First-principles data

- near-interfacial As-centered dangling bond in Al2O3-on-In0.5Ga0.5As(110) (back-bond atoms: 2 Ga, 1 In), d = 0.6 Å into In0.5Ga0.5As, measured from interface 1 (Al2O3 on the upper (110) face of In0.5Ga0.5As): HSE06 (remark: one site in one model; the defect moves or rebonds away from this site; a charge may be bound only by the small cell; this method failed its lab check on Si and SiC) thermodynamic charge transition level ε(0/-1) referenced to the In0.5Ga0.5As valence band maximum 0.00 eV, trap depth below the In0.5Ga0.5As conduction band edge, 0/-1 transition 0.52 eV, trap energy E_T − E_V for the 0/-1 transition, with respect to the a-Al2O3 valence band 4.11 eV, trap level (0/-1) below E_C of a-Al2O3 1.33 eV